compound, space group, system, method, remark, result
SrAlInSnO6, R3, -, GW (G₀W₀@r2SCAN), -, computed energy gap 4.1 eV
BeZn5Te6, P3m1, -, DFT (r2SCAN), -, mass density 5.520 g/cm^3; mean NN distance 2.598 angstrom; lattice constant a 4.268 angstrom; unit cell dimension c 21.01 angstrom; average nearest-neighbor distance at the 4-coordinate Be site 2.545 angstrom
SiC, P-6m2, uniaxial strain ∥ [11-20]: -1%, DFT (LDA), -, strain-induced change in total energy 2.020 meV per atom; σ_uniaxial (tensile > 0) -4.896 GPa
NaAgYInI6, R3, +1% biaxial strain in the (0001) plane, DFT-PBEsol, -, lowest zone-centre optic mode frequency (negative when imaginary) 28.76 cm^-1
wolframite-type NiMoO4, -, (010) in-plane biaxial strain of -2%, DFT (r2SCAN), not the ground state, lowest zone-centre optic mode frequency (negative when imaginary) 114.0 cm^-1
ZnVF6, P312, -, r2SCAN+rVV10, -, magnetic moment per atom 0.1 μ_B/atom
Cd2Ge2AsP3, C2, +2% uniaxial strain along [100], vdW-DF-cx, -, V/N 24 Å3/atom
ordered CrS1.5Se0.5, P3m1, under 4 GPa pressure, r2SCAN+D3(BJ), without LO-TO splitting, highest-frequency Γ mode without LO–TO splitting 522 cm^-1
Nb2Ni4Al3Ge3, I4/mmm, -, MACE-MPA-0 (machine-learned potential), -, V/N 14 Å3/atom
Sc2O2Te, P-3m1, -, DFT (r2SCAN), -, "near-Fermi-level density of states (DOS, window half-width ≈ 0.2 eV) 0.051 states/eV per atom; Voigt–Reuss–Hill shear modulus 66.38 GPa; Hill Young's modulus E_H 167.8 GPa; c11 190.2 GPa; c12 75.88 GPa; c13 78.92 GPa"
AgTi4, I4/mmm, +4.5% shear strain between [100] and [001], EAM (force field), -, lowest zone-centre optic mode frequency (negative when imaginary) 78.91 cm^-1
CdPb3Se3Te, R3m, -, DFT (LDA), -, lowest zone-centre optic mode frequency (negative when imaginary) 34.70 cm^-1